DFT results

r2SCAN+rVV10 run on SiCl4/β-Si3N4(0001) adsorption system with site densities of 6.0 per nm² for NH2 and 6.0 per nm² for NH, coverage 0.67 per nm², intact (remark: not checked against measurements) finished: binding energy to the surface (negative if bound) = -0.43 eV
ωB97M-V//r2SCAN+rVV10 run on Pt(MeCp)Me3 adsorbed on Si0.5Ge0.5(100), with OH on each dimer's Si and H on its Ge, on alternate sides of the row, coverage 0.82 per nm², intact (remark: not checked against measurements; one random arrangement of the alloy) finished: binding energy to the surface (negative if bound) = -0.83 eV
r2SCAN+rVV10 run on H2O2 adsorbed on amorphous SiO2 with 4.1 OH per nm², coverage 0.69 per nm², intact (remark: this method missed its lab check; one small patch, and a learned potential made the glass; the surface is metastable, as it has a lower form) finished: binding energy to the surface (negative if bound) = -0.81 eV
HSE06-D3//r2SCAN+rVV10 run on HfCl4 adsorbed on hydroxylated α-Al2O3(0001) with 15.3 × 10¹⁴ bridging OH per cm², coverage 0.73 per nm², intact (remark: not checked against measurements) finished: binding energy to the surface (negative if bound) = -2.93 eV
HSE06-D3//r2SCAN+rVV10 run on atomic N adsorbed on Si(100)-(2×1), with one F on each dimer atom, coverage 0.85 per nm² (remark: not checked against measurements; the gap nearly closes, so it's sensitive to the cell and method; a bond of the surface opens) finished: binding energy to the surface (negative if bound) = -5.13 eV, E(adsorbate/surface) − E(surface) − ½E(N2) = -0.22 eV
rev-vdW-DF2//r2SCAN+rVV10 run on atomic O adsorbed on chlorinated monoclinic HfO2(-111), with 2.3 terminal Cl and 6.9 bridging Cl per nm², coverage 0.76 per nm² (remark: not checked against measurements; a bond of the surface opens) finished: binding energy to the surface (negative if bound) = -4.83 eV, E(adsorbate/surface) − E(surface) − ½E(O2) = -1.75 eV
RPBE-D3//r2SCAN+rVV10 run on hydroxylated monoclinic ZrO2(-111) (4.5 bridging OH per nm²) with adsorbed Mo(CO)6, coverage 0.75 per nm², intact (remark: not checked against measurements) finished: binding energy to the surface (negative if bound) = -0.50 eV
rev-vdW-DF2 run on Ru(cymene)(chd) adsorbed on Ru(0001) precovered with 3.8 NH per nm², 1.59 nm² cell, chd: 1,3-cyclohexadiene, cymene: p-cymene (remark: this method missed its lab check on clean surfaces) finished: ΔE_ads (negative for stable adsorption) = -1.08 eV